Relaxed structures from a DFT study of the etch step *OH + *OH → *O + H2O(g) (H2O forming from OH and a neighbouring OH; once the site has reacted with 2 HCl) on bare bixbyite Y2O3(111)

They can include metastable forms, forms that only their symmetry keeps from distorting, and reference structures, such as a clean host or a free molecule. Many lattices were held, and may come from another functional. Learned potentials proposed many of the starting structures, and made any amorphous part.

A slab (2 Cl, 2 H, 72 O and 48 Y atoms), relaxed in r2SCAN+rVV10 with the first 40 atoms held:
124
Lattice="14.9658 0 0 -7.4829 12.9608 0 0 0 22.5" pbc="T T F"
O -0.028 6.558 6
O -1.793 9.699 6
O 1.81 9.658 6
O 3.585 6.307 6.317
O -3.818 6.697 6.316
O 0.222 12.912 6.317
O 9.199 3.11 6.449
O 7.665 6.412 6.45
O 10.955 0.029 6.457
O 5.573 3.434 6.451
O 2.027 3.454 6.459
O 9.457 9.473 6.458
Y -0.003 8.639 6.75
Y 7.278 2.026 6.811
Y 9.565 5.29 6.811
Y 5.596 5.64 6.811
Y -1.866 5.791 6.893
Y 3.394 8.45 6.894
Y -1.538 11.675 6.894
Y 11.103 2.109 7.04
Y 3.754 2.286 7.041
Y 1.62 5.534 7.039
Y 7.582 8.562 7.041
Y -3.504 8.785 7.039
Y 1.873 11.597 7.039
Y 0.318 2.337 7.259
Y -5.621 11.512 7.259
Y 5.294 12.068 7.259
O 1.976 0.774 7.368
O 13.301 1.325 7.368
O 7.161 10.857 7.368
O 5.379 0.816 7.641
O 11.563 4.25 7.64
O 5.496 7.889 7.642
O -0.355 4.382 7.806
O 3.86 10.463 7.806
O -3.515 11.071 7.805
O -1.696 7.598 8.076
O 1.743 7.694 8.076
O -0.058 10.624 8.076
O 7.547 2.296 8.964
O 5.685 5.28 8.972
O 9.21 5.408 8.972
O 10.997 1.899 9.206
O 3.628 2.474 9.212
O 7.821 8.574 9.216
O 1.991 5.135 9.364
O -4.053 8.655 9.372
O -5.804 11.663 9.449
O 2.042 12.144 9.35
O 5.533 12.152 9.437
O 0.275 2.089 9.455
Y 2.14 0.903 9.838
Y 5.608 1.339 9.818
Y 13.111 1.4 9.843
Y 11.011 4.161 9.809
Y 5.822 7.431 9.821
Y 7.184 10.662 9.809
Y -0.005 4.334 10.033
Y 7.475 4.322 10.009
Y -3.746 10.788 10.014
Y 3.734 10.813 10.015
Y 9.093 1.188 10.193
Y 3.937 4.485 10.215
Y 1.829 7.269 10.238
Y 9.383 7.287 10.211
Y -2.113 7.737 10.22
Y 0.3 10.934 10.213
O 2.015 9.5 10.61
O -1.724 9.936 10.59
O 12.933 3.473 10.702
O -0.293 6.507 10.651
O 5.48 9.459 10.682
O -3.43 12.954 10.691
O 7.162 0.071 10.85
O 11.333 6.151 10.827
O 3.951 6.722 10.856
O 5.773 3.233 11.045
O 9.276 3.389 11.042
O 7.406 6.359 11.059
O 13.154 0.851 12.008
O 1.71 1.019 12.007
O 7.575 10.983 11.991
O 0.32 4.197 12.22
O 3.757 11.143 12.232
O 9.507 0.797 12.307
O 3.413 4.308 12.325
O -4.02 10.598 12.28
O 9.575 7.844 12.389
O 0.256 10.693 12.537
O 1.633 7.449 12.569
O -1.977 7.854 12.712
Y -1.853 10.075 12.771
Y -0.236 6.255 12.893
Y 2.191 9.614 12.852
Y 5.59 9.888 12.909
Y -3.873 12.886 12.923
Y -1.663 3.1 12.999
Y 11.231 6.355 13
Y 7.507 0.005 13.099
Y -0.016 0.109 13.069
Y 3.698 6.45 13.103
Y 9.018 9.834 13.112
Y 11.372 0.185 13.238
Y 9.342 3.023 13.209
Y 5.403 3.338 13.212
Y 7.638 6.571 13.227
Y 1.863 2.971 13.289
O 4.035 8.567 13.536
O 7.311 2.205 13.564
O -2.046 5.162 13.568
O 9.367 5.224 13.582
O 5.729 5.512 13.577
O -1.946 12.142 13.566
O 11.344 2.33 13.737
O 7.267 8.681 13.743
O 3.81 1.933 13.755
O -0.017 2.015 14.029
O -5.706 11.915 14.245
O 5.739 11.893 14.231
Cl 1.769 5.316 14.926
Cl 2.023 11.862 14.927
H 5.749 11.775 15.186
H -5.66 12.132 15.182

A slab (2 Cl, 2 H, 72 O and 48 Y atoms), relaxed in r2SCAN+rVV10 with the first 40 atoms held:
124
Lattice="14.9658 0 0 -7.4829 12.9608 0 0 0 22.5" pbc="T T F"
O -0.028 6.558 6
O -1.793 9.699 6
O 1.81 9.658 6
O 3.585 6.307 6.317
O -3.818 6.697 6.316
O 0.222 12.912 6.317
O 9.199 3.11 6.449
O 7.665 6.412 6.45
O 10.955 0.029 6.457
O 5.573 3.434 6.451
O 2.027 3.454 6.459
O 9.457 9.473 6.458
Y -0.003 8.639 6.75
Y 7.278 2.026 6.811
Y 9.565 5.29 6.811
Y 5.596 5.64 6.811
Y -1.866 5.791 6.893
Y 3.394 8.45 6.894
Y -1.538 11.675 6.894
Y 11.103 2.109 7.04
Y 3.754 2.286 7.041
Y 1.62 5.534 7.039
Y 7.582 8.562 7.041
Y -3.504 8.785 7.039
Y 1.873 11.597 7.039
Y 0.318 2.337 7.259
Y -5.621 11.512 7.259
Y 5.294 12.068 7.259
O 1.976 0.774 7.368
O 13.301 1.325 7.368
O 7.161 10.857 7.368
O 5.379 0.816 7.641
O 11.563 4.25 7.64
O 5.496 7.889 7.642
O -0.355 4.382 7.806
O 3.86 10.463 7.806
O -3.515 11.071 7.805
O -1.696 7.598 8.076
O 1.743 7.694 8.076
O -0.058 10.624 8.076
O 7.543 2.284 8.968
O 5.665 5.272 8.971
O 9.203 5.405 8.973
O 11.005 1.904 9.218
O 3.63 2.49 9.213
O 7.802 8.57 9.211
O 0.277 2.1 9.449
O 2.009 5.134 9.369
O -4.065 8.66 9.356
O -5.815 11.663 9.447
O 2.035 12.125 9.359
O 5.53 12.138 9.449
Y 2.146 0.889 9.811
Y 5.599 1.324 9.831
Y 11.016 4.189 9.834
Y 5.841 7.433 9.789
Y 7.202 10.656 9.848
Y 13.117 1.391 9.874
Y 0.002 4.322 10.022
Y 7.479 4.308 9.991
Y -3.731 10.8 10.013
Y 3.718 10.807 10.002
Y 9.099 1.18 10.196
Y 3.945 4.475 10.228
Y 1.83 7.262 10.214
Y 9.378 7.304 10.222
Y -2.142 7.759 10.213
Y 0.268 10.915 10.239
O -0.265 6.523 10.584
O -1.732 9.953 10.606
O 4.035 0.002 10.674
O -2.014 3.489 10.713
O 5.456 9.445 10.678
O 2.007 9.467 10.66
O 3.965 6.745 10.831
O 7.168 0.061 10.856
O 11.295 6.189 10.875
O 9.27 3.387 11.038
O 5.754 3.241 11.058
O 7.373 6.326 11.054
O 1.687 1.073 11.948
O 13.167 0.854 12.028
O 7.534 10.873 12.052
O 0.344 4.259 12.247
O -4.005 10.583 12.212
O 3.752 11.146 12.23
O 9.516 0.803 12.312
O 3.398 4.398 12.403
O 9.392 7.863 12.365
O -1.92 7.838 12.533
O 0.243 10.656 12.575
O 1.674 7.363 12.737
Y -0.319 6.322 12.776
Y 5.563 10.003 12.844
Y 2.18 9.618 12.89
Y -1.924 10.051 12.858
Y -1.655 3.124 13.011
Y 3.835 6.528 12.997
Y -3.928 12.858 12.981
Y -3.743 6.517 13.111
Y 0.011 12.948 13.104
Y 0.075 0.055 13.178
Y 11.396 0.217 13.238
Y 1.865 2.881 13.158
Y 9.359 3.018 13.202
Y 5.423 3.334 13.228
Y 7.716 6.517 13.187
Y 9.201 9.943 13.29
O -1.949 12.151 13.544
O 7.321 2.21 13.569
O -2.065 5.215 13.562
O 9.386 5.224 13.567
O 5.77 5.534 13.613
O 4.102 8.612 13.566
O 3.813 1.97 13.725
O 11.359 2.345 13.753
O 0.016 2.066 14.025
O -5.68 11.986 14.027
O 7.229 8.681 14.06
O 5.716 11.911 14.256
H 6.828 8.605 14.934
Cl -3.789 8.743 14.935
Cl 2.051 11.833 14.923
H 5.72 11.799 15.211

A slab (2 Cl, 2 H, 72 O and 48 Y atoms), relaxed in r2SCAN+rVV10 with the first 40 atoms held:
124
Lattice="14.9658 0 0 -7.4829 12.9608 0 0 0 22.5" pbc="T T F"
O -0.028 6.558 6
O -1.793 9.699 6
O 1.81 9.658 6
O 3.585 6.307 6.317
O -3.818 6.697 6.316
O 0.222 12.912 6.317
O 9.199 3.11 6.449
O 7.665 6.412 6.45
O 10.955 0.029 6.457
O 5.573 3.434 6.451
O 2.027 3.454 6.459
O 9.457 9.473 6.458
Y -0.003 8.639 6.75
Y 7.278 2.026 6.811
Y 9.565 5.29 6.811
Y 5.596 5.64 6.811
Y -1.866 5.791 6.893
Y 3.394 8.45 6.894
Y -1.538 11.675 6.894
Y 11.103 2.109 7.04
Y 3.754 2.286 7.041
Y 1.62 5.534 7.039
Y 7.582 8.562 7.041
Y -3.504 8.785 7.039
Y 1.873 11.597 7.039
Y 0.318 2.337 7.259
Y -5.621 11.512 7.259
Y 5.294 12.068 7.259
O 1.976 0.774 7.368
O 13.301 1.325 7.368
O 7.161 10.857 7.368
O 5.379 0.816 7.641
O 11.563 4.25 7.64
O 5.496 7.889 7.642
O -0.355 4.382 7.806
O 3.86 10.463 7.806
O -3.515 11.071 7.805
O -1.696 7.598 8.076
O 1.743 7.694 8.076
O -0.058 10.624 8.076
O 7.542 2.287 8.969
O 5.666 5.272 8.974
O 9.202 5.385 8.967
O 11.003 1.899 9.213
O 3.625 2.489 9.212
O 7.814 8.578 9.211
O -4.062 8.657 9.349
O 2.004 5.131 9.37
O -5.812 11.669 9.437
O 2.035 12.121 9.368
O 5.531 12.146 9.449
O 0.279 2.097 9.454
Y 2.141 0.887 9.795
Y 5.608 1.334 9.818
Y 11.012 4.181 9.831
Y 5.85 7.442 9.801
Y 13.108 1.395 9.854
Y 7.199 10.665 9.85
Y -0.003 4.327 10.021
Y 7.475 4.316 10.007
Y -3.749 10.787 10.011
Y 3.729 10.802 10.026
Y 9.096 1.177 10.196
Y 3.943 4.481 10.225
Y 1.83 7.263 10.218
Y 9.386 7.28 10.195
Y -2.143 7.754 10.213
Y 0.265 10.913 10.24
O -0.27 6.518 10.582
O -1.753 9.957 10.613
O 4.041 0.009 10.666
O 12.949 3.48 10.714
O 2.001 9.468 10.657
O 5.482 9.453 10.696
O 3.964 6.743 10.83
O 7.16 0.063 10.853
O 11.318 6.165 10.853
O 9.27 3.383 11.04
O 7.386 6.339 11.043
O 5.747 3.236 11.057
O 13.152 0.859 12.02
O 1.682 1.011 11.961
O 7.587 10.989 12.038
O 0.335 4.245 12.245
O -4.058 10.642 12.225
O 3.742 11.145 12.239
O 9.501 0.799 12.311
O 9.506 7.842 12.309
O 3.379 4.379 12.398
O -1.923 7.841 12.537
O 0.219 10.657 12.578
O 1.662 7.351 12.715
Y -0.32 6.322 12.772
Y 2.182 9.624 12.887
Y 5.628 9.913 12.919
Y -1.949 10.049 12.853
Y -3.883 12.864 12.895
Y -1.677 3.135 13.009
Y 3.828 6.528 13.001
Y -0.03 0.081 13.089
Y 1.856 2.866 13.139
Y 11.213 6.495 13.102
Y 0.014 12.95 13.098
Y 11.364 0.193 13.237
Y 9.347 3.042 13.208
Y 5.416 3.332 13.223
Y 7.669 6.583 13.209
Y 9.103 9.777 13.226
O -1.964 12.165 13.538
O 7.31 2.208 13.57
O -2.056 5.209 13.573
O 9.386 5.24 13.57
O 5.752 5.508 13.583
O 4.045 8.606 13.56
O 3.793 1.94 13.724
O 11.347 2.34 13.741
O 7.255 8.671 13.741
O 0.008 2.045 14.014
O -5.705 11.98 14.232
O 5.724 11.915 14.253
Cl -3.82 8.797 14.923
Cl 2.023 11.858 14.932
H 5.725 11.784 15.207
H -5.569 12.11 15.176

A slab (2 Cl, 2 H, 72 O and 48 Y atoms), relaxed in r2SCAN+rVV10 with the first 40 atoms held:
124
Lattice="14.9658 0 0 -7.4829 12.9608 0 0 0 22.5" pbc="T T F"
O -0.028 6.558 6
O -1.793 9.699 6
O 1.81 9.658 6
O 3.585 6.307 6.317
O -3.818 6.697 6.316
O 0.222 12.912 6.317
O 9.199 3.11 6.449
O 7.665 6.412 6.45
O 10.955 0.029 6.457
O 5.573 3.434 6.451
O 2.027 3.454 6.459
O 9.457 9.473 6.458
Y -0.003 8.639 6.75
Y 7.278 2.026 6.811
Y 9.565 5.29 6.811
Y 5.596 5.64 6.811
Y -1.866 5.791 6.893
Y 3.394 8.45 6.894
Y -1.538 11.675 6.894
Y 11.103 2.109 7.04
Y 3.754 2.286 7.041
Y 1.62 5.534 7.039
Y 7.582 8.562 7.041
Y -3.504 8.785 7.039
Y 1.873 11.597 7.039
Y 0.318 2.337 7.259
Y -5.621 11.512 7.259
Y 5.294 12.068 7.259
O 1.976 0.774 7.368
O 13.301 1.325 7.368
O 7.161 10.857 7.368
O 5.379 0.816 7.641
O 11.563 4.25 7.64
O 5.496 7.889 7.642
O -0.355 4.382 7.806
O 3.86 10.463 7.806
O -3.515 11.071 7.805
O -1.696 7.598 8.076
O 1.743 7.694 8.076
O -0.058 10.624 8.076
O 7.554 2.287 8.968
O 5.669 5.275 8.977
O 9.2 5.383 8.964
O 10.996 1.904 9.206
O 3.626 2.487 9.215
O 7.819 8.578 9.212
O 2.004 5.132 9.369
O -4.066 8.654 9.353
O -5.808 11.671 9.434
O 2.032 12.12 9.365
O 0.287 2.1 9.459
O 5.537 12.155 9.451
Y 2.139 0.885 9.801
Y 5.629 1.343 9.804
Y 13.1 1.414 9.827
Y 11.008 4.171 9.825
Y 5.845 7.457 9.813
Y 7.193 10.665 9.854
Y -0.003 4.332 10.022
Y 7.475 4.311 10.01
Y -3.758 10.784 10.008
Y 3.728 10.797 10.038
Y 9.109 1.167 10.22
Y 3.943 4.483 10.229
Y 1.83 7.265 10.221
Y 9.38 7.264 10.175
Y -2.143 7.754 10.214
Y 0.269 10.913 10.238
O 4.069 0.007 10.634
O -0.278 6.524 10.591
O 1.989 9.458 10.645
O -1.768 9.954 10.618
O -2.018 3.503 10.697
O 5.493 9.473 10.708
O 11.319 6.158 10.848
O 3.964 6.744 10.833
O 7.162 0.064 10.858
O 9.274 3.383 11.046
O 7.392 6.339 11.043
O 5.75 3.235 11.06
O 13.135 0.935 11.972
O 1.72 0.95 11.992
O 7.667 10.977 12.035
O 0.335 4.24 12.246
O 3.675 11.137 12.226
O 9.512 0.795 12.331
O 9.534 7.816 12.301
O -4.077 10.695 12.257
O 3.38 4.37 12.398
O -1.953 7.842 12.57
O 0.206 10.645 12.562
O 1.657 7.337 12.712
Y -0.319 6.318 12.777
Y -1.936 10.059 12.85
Y -3.796 12.914 12.821
Y 2.177 9.623 12.893
Y 14.776 0.063 13.038
Y -1.682 3.124 13.008
Y 3.824 6.538 13.007
Y 5.616 9.982 13.007
Y 1.846 2.839 13.128
Y 11.217 6.44 13.071
Y 0.051 12.946 13.109
Y 9.367 3.003 13.215
Y 5.419 3.335 13.229
Y 7.655 6.55 13.212
Y 9.081 9.694 13.15
Y 11.426 0.124 13.322
O 7.309 2.203 13.574
O -2.051 5.203 13.582
O 9.392 5.225 13.571
O 5.746 5.501 13.593
O 4.029 8.607 13.571
O -1.943 12.163 13.559
O 3.796 1.941 13.74
O 7.267 8.636 13.725
O 11.365 2.325 13.756
O 0.012 2.016 14.004
O 5.733 11.934 14.033
O -5.22 11.853 14.714
Cl 1.96 11.817 14.938
Cl -3.856 9.058 15.005
H -4.601 11.174 15.08
H -5.53 12.36 15.478

A slab (2 Cl, 71 O and 48 Y atoms), relaxed in r2SCAN+rVV10 with the first 40 atoms held:
121
Lattice="14.9658 0 0 -7.4829 12.9608 0 0 0 22.5" pbc="T T F"
O -0.028 6.558 6
O -1.793 9.699 6
O 1.81 9.658 6
O 3.585 6.307 6.317
O -3.818 6.697 6.316
O 0.222 12.912 6.317
O 9.199 3.11 6.449
O 7.665 6.412 6.45
O 10.955 0.029 6.457
O 5.573 3.434 6.451
O 2.027 3.454 6.459
O 9.457 9.473 6.458
Y -0.003 8.639 6.75
Y 7.278 2.026 6.811
Y 9.565 5.29 6.811
Y 5.596 5.64 6.811
Y -1.866 5.791 6.893
Y 3.394 8.45 6.894
Y -1.538 11.675 6.894
Y 11.103 2.109 7.04
Y 3.754 2.286 7.041
Y 1.62 5.534 7.039
Y 7.582 8.562 7.041
Y -3.504 8.785 7.039
Y 1.873 11.597 7.039
Y 0.318 2.337 7.259
Y -5.621 11.512 7.259
Y 5.294 12.068 7.259
O 1.976 0.774 7.368
O 13.301 1.325 7.368
O 7.161 10.857 7.368
O 5.379 0.816 7.641
O 11.563 4.25 7.64
O 5.496 7.889 7.642
O -0.355 4.382 7.806
O 3.86 10.463 7.806
O -3.515 11.071 7.805
O -1.696 7.598 8.076
O 1.743 7.694 8.076
O -0.058 10.624 8.076
O 7.532 2.293 8.964
O 5.661 5.26 8.967
O 9.202 5.388 8.969
O 11.005 1.895 9.217
O 3.628 2.493 9.204
O 7.809 8.576 9.208
O -4.058 8.658 9.343
O 2.005 5.133 9.372
O -5.823 11.666 9.447
O 2.041 12.125 9.372
O 5.525 12.142 9.448
O 0.27 2.086 9.452
Y 2.158 0.891 9.781
Y 5.592 1.326 9.828
Y 11.016 4.189 9.834
Y 5.853 7.408 9.778
Y 7.195 10.662 9.831
Y 13.109 1.386 9.879
Y 0.001 4.32 10.028
Y 7.476 4.321 10.008
Y -3.736 10.79 10.022
Y 3.728 10.819 10.024
Y 9.077 1.193 10.161
Y 3.94 4.475 10.227
Y 1.832 7.264 10.221
Y 9.391 7.295 10.214
Y -2.142 7.755 10.211
Y 0.264 10.911 10.247
O -0.264 6.515 10.576
O 5.448 9.411 10.634
O -1.733 9.954 10.608
O 4.027 0.006 10.671
O 12.951 3.465 10.725
O 2.028 9.485 10.682
O 7.157 0.06 10.846
O 3.968 6.736 10.835
O 11.32 6.167 10.852
O 9.266 3.386 11.034
O 7.383 6.34 11.046
O 5.745 3.236 11.055
O 1.703 1.113 11.922
O 7.43 10.989 12.037
O 13.125 0.822 12.073
O -4.023 10.59 12.205
O 9.48 0.81 12.274
O 0.336 4.252 12.252
O 9.5 7.856 12.316
O 3.853 11.141 12.319
O 3.377 4.382 12.396
O -1.914 7.838 12.524
O 0.239 10.669 12.586
O 1.653 7.362 12.714
Y -0.328 6.322 12.773
Y 5.633 9.757 12.782
Y 2.184 9.613 12.907
Y -1.956 10.041 12.862
Y 0.154 0.105 13.025
Y -1.673 3.133 13.023
Y 3.818 6.5 13.007
Y -3.934 12.836 12.982
Y -3.755 6.526 13.108
Y -0.025 12.949 13.096
Y 11.267 0.265 13.177
Y 1.87 2.903 13.185
Y 9.322 3.087 13.208
Y 5.418 3.333 13.224
Y 7.688 6.609 13.215
Y 9.114 9.887 13.287
O 7.313 2.211 13.562
O -2.062 5.21 13.57
O 9.387 5.255 13.581
O 5.755 5.518 13.571
O 4.032 8.573 13.566
O -1.963 12.148 13.554
O 3.801 1.962 13.727
O 11.313 2.365 13.739
O 7.258 8.687 13.746
O 0.004 2.048 14.005
O -5.728 11.99 13.982
Cl -3.778 8.778 14.911
Cl 2.072 11.897 14.925

A slab (2 Cl, 71 O and 48 Y atoms), relaxed in r2SCAN+rVV10 with the first 40 atoms held:
121
Lattice="14.9658 0 0 -7.4829 12.9608 0 0 0 22.5" pbc="T T F"
O -0.028 6.558 6
O -1.793 9.699 6
O 1.81 9.658 6
O 3.585 6.307 6.317
O -3.818 6.697 6.316
O 0.222 12.912 6.317
O 9.199 3.11 6.449
O 7.665 6.412 6.45
O 10.955 0.029 6.457
O 5.573 3.434 6.451
O 2.027 3.454 6.459
O 9.457 9.473 6.458
Y -0.003 8.639 6.75
Y 7.278 2.026 6.811
Y 9.565 5.29 6.811
Y 5.596 5.64 6.811
Y -1.866 5.791 6.893
Y 3.394 8.45 6.894
Y -1.538 11.675 6.894
Y 11.103 2.109 7.04
Y 3.754 2.286 7.041
Y 1.62 5.534 7.039
Y 7.582 8.562 7.041
Y -3.504 8.785 7.039
Y 1.873 11.597 7.039
Y 0.318 2.337 7.259
Y -5.621 11.512 7.259
Y 5.294 12.068 7.259
O 1.976 0.774 7.368
O 13.301 1.325 7.368
O 7.161 10.857 7.368
O 5.379 0.816 7.641
O 11.563 4.25 7.64
O 5.496 7.889 7.642
O -0.355 4.382 7.806
O 3.86 10.463 7.806
O -3.515 11.071 7.805
O -1.696 7.598 8.076
O 1.743 7.694 8.076
O -0.058 10.624 8.076
O 7.557 2.274 8.973
O 5.673 5.273 8.974
O 9.202 5.382 8.967
O 10.993 1.896 9.213
O 3.624 2.486 9.214
O 7.814 8.585 9.218
O 0.29 2.1 9.445
O 2.015 5.12 9.352
O -4.053 8.663 9.357
O -5.806 11.667 9.441
O 2.028 12.121 9.373
O 5.522 12.15 9.456
Y 2.132 0.879 9.819
Y 5.594 1.348 9.797
Y 13.119 1.415 9.814
Y 11.012 4.183 9.829
Y 5.852 7.46 9.813
Y 7.201 10.669 9.893
Y 0 4.322 10.013
Y 7.479 4.314 10.007
Y -3.751 10.789 10.025
Y 3.734 10.795 10.029
Y 9.109 1.174 10.222
Y 3.949 4.48 10.227
Y 1.83 7.225 10.198
Y 9.387 7.279 10.191
Y -2.137 7.755 10.218
Y 0.268 10.911 10.224
O -0.273 6.508 10.565
O 1.959 9.441 10.607
O 4.054 0.008 10.663
O -2.013 3.502 10.678
O 5.472 9.475 10.721
O -1.736 9.974 10.653
O 7.14 0.062 10.826
O 11.323 6.168 10.844
O 3.97 6.744 10.827
O 7.388 6.332 11.039
O 5.753 3.236 11.054
O 9.275 3.36 11.052
O 13.181 0.934 11.952
O 1.685 0.972 11.987
O 7.644 10.971 12.066
O 0.344 4.24 12.224
O 3.604 11.128 12.243
O 9.51 7.816 12.306
O -4.065 10.643 12.253
O 9.462 0.745 12.389
O 3.38 4.382 12.396
O -1.9 7.84 12.524
O 1.668 7.304 12.664
O 0.277 10.708 12.718
Y -0.319 6.304 12.759
Y 2.162 9.523 12.793
Y -1.964 10.042 12.891
Y -3.879 12.882 12.886
Y 7.401 0.056 13
Y -1.668 3.144 12.989
Y 3.846 6.528 13.002
Y 5.612 9.982 13.024
Y 1.839 2.839 13.138
Y 11.219 6.481 13.104
Y 14.835 0.044 13.177
Y 11.516 0.186 13.154
Y 9.361 3.026 13.222
Y 5.404 3.351 13.221
Y 7.668 6.565 13.209
Y 9.094 9.713 13.239
O -1.98 12.159 13.54
O 7.297 2.225 13.58
O -2.048 5.212 13.568
O 9.398 5.222 13.568
O 5.75 5.512 13.589
O 4.002 8.607 13.592
O 3.81 1.946 13.69
O 11.361 2.329 13.719
O 7.243 8.635 13.729
O -0.018 2.072 13.995
O 5.647 11.952 14.025
Cl -3.764 8.717 14.902
Cl -5.642 11.986 14.861

A slab (2 Cl, 71 O and 48 Y atoms), relaxed in r2SCAN+rVV10 with the first 40 atoms held:
121
Lattice="14.9658 0 0 -7.4829 12.9608 0 0 0 22.5" pbc="T T F"
O -0.028 6.558 6
O -1.793 9.699 6
O 1.81 9.658 6
O 3.585 6.307 6.317
O -3.818 6.697 6.316
O 0.222 12.912 6.317
O 9.199 3.11 6.449
O 7.665 6.412 6.45
O 10.955 0.029 6.457
O 5.573 3.434 6.451
O 2.027 3.454 6.459
O 9.457 9.473 6.458
Y -0.003 8.639 6.75
Y 7.278 2.026 6.811
Y 9.565 5.29 6.811
Y 5.596 5.64 6.811
Y -1.866 5.791 6.893
Y 3.394 8.45 6.894
Y -1.538 11.675 6.894
Y 11.103 2.109 7.04
Y 3.754 2.286 7.041
Y 1.62 5.534 7.039
Y 7.582 8.562 7.041
Y -3.504 8.785 7.039
Y 1.873 11.597 7.039
Y 0.318 2.337 7.259
Y -5.621 11.512 7.259
Y 5.294 12.068 7.259
O 1.976 0.774 7.368
O 13.301 1.325 7.368
O 7.161 10.857 7.368
O 5.379 0.816 7.641
O 11.563 4.25 7.64
O 5.496 7.889 7.642
O -0.355 4.382 7.806
O 3.86 10.463 7.806
O -3.515 11.071 7.805
O -1.696 7.598 8.076
O 1.743 7.694 8.076
O -0.058 10.624 8.076
O 7.556 2.284 8.968
O 5.691 5.274 8.97
O 9.216 5.405 8.978
O 10.994 1.891 9.216
O 3.626 2.478 9.206
O 7.816 8.578 9.221
O 0.277 2.088 9.443
O 1.997 5.127 9.351
O -4.039 8.655 9.37
O 2.041 12.148 9.362
O 5.515 12.151 9.439
O -5.808 11.653 9.46
Y 5.573 1.345 9.806
Y 13.131 1.401 9.836
Y 11.016 4.165 9.814
Y 5.827 7.423 9.817
Y 7.178 10.666 9.829
Y 2.141 0.897 9.852
Y -0.003 4.325 10.031
Y 7.478 4.325 10.008
Y -3.734 10.794 10.026
Y 3.739 10.815 10.012
Y 9.09 1.197 10.199
Y 3.942 4.482 10.211
Y 1.824 7.234 10.217
Y 9.389 7.303 10.233
Y -2.11 7.738 10.224
Y 0.304 10.934 10.201
O -0.299 6.496 10.634
O 1.997 9.489 10.584
O -1.676 9.94 10.611
O 12.941 3.467 10.691
O 5.44 9.445 10.672
O -3.438 12.95 10.692
O 7.138 0.069 10.814
O 11.338 6.151 10.834
O 3.952 6.716 10.848
O 5.777 3.228 11.04
O 9.278 3.367 11.052
O 7.41 6.353 11.055
O 13.178 0.851 12.001
O 1.706 1.091 11.991
O 7.455 10.995 12.002
O 0.324 4.208 12.211
O -3.975 10.526 12.241
O 3.417 4.316 12.317
O 3.718 11.141 12.286
O 9.454 0.748 12.373
O 9.577 7.838 12.399
O 1.627 7.415 12.527
O -1.955 7.854 12.715
O 0.326 10.764 12.665
Y 2.179 9.528 12.77
Y -1.86 10.072 12.793
Y -0.245 6.244 12.889
Y 5.584 9.828 12.901
Y 7.355 0.081 12.993
Y -1.631 3.11 12.996
Y 11.227 6.375 13.009
Y -3.96 12.849 13.004
Y 11.436 0.262 13.107
Y 3.705 6.428 13.104
Y 9.011 9.932 13.14
Y 0.124 0.095 13.167
Y 9.33 3.048 13.221
Y 5.384 3.354 13.211
Y 7.654 6.59 13.224
Y 1.872 2.983 13.303
O 3.996 8.547 13.542
O 7.295 2.23 13.576
O -2.048 5.163 13.566
O 9.374 5.221 13.589
O 5.727 5.527 13.571
O -1.976 12.122 13.589
O 3.818 1.948 13.748
O 11.335 2.347 13.702
O 7.25 8.678 13.707
O -0.009 2.063 14.028
O -5.699 11.922 14.008
Cl 1.763 5.357 14.92
Cl 5.595 11.879 14.851
